Ag<sub>2</sub>MnGeS<sub>4</sub>(123) surface (I-4, No. 82) | DFT (r2SCAN) (remark: may be polar) | surface energy per unit area 0.55 J/m²